{"compound": "hexagonal La2O3", "system": "Hf_La, charge +1, on the O site with 4 La at 2.37 to 2.45 Å, atom: O with 1 Hf at 2.17 Å and 4 La at 2.61 to 2.87 Å, 2.2 Å from the defect", "method": "HSE06 ΔSCF on r2SCAN geometries", "remark": "such values missed their lab check", "O 1s XPS chemical shift vs. the equivalent site in the defect-free crystal [eV]": 0.53, "O 1s core-level shift with respect to the site-averaged pristine bulk value [eV]": 0.27}
{"compound": "amorphous Ga-Zn oxide (Ga:Zn = 1:5)", "system": "O atom (neighbours Ga at 1.97 Å (which has 4 O), Zn at 1.98 Å (3 O), Zn at 1.99 Å (4 O), Zn at 2.09 Å (3 O); 2.62 Å from the defect) at an O vacancy holding one H (charge +1; as H on metal; the missing O was bonded to 1 Ga and 3 Zn; nearest metals Ga at 1.8 Å, Zn at 2.0 Å, Zn at 2.5 Å, Zn at 2.7 Å and Ga at 3.2 Å)", "method": "HSE06 ΔSCF on r2SCAN geometries", "remark": "not checked against measurements; a learned potential made the glass; without the cell's charged background, about 0.2 eV higher per unit of positive charge", "O 1s core-level shift (CLS) from the mean O binding energy in the pristine film [eV]": 0.91}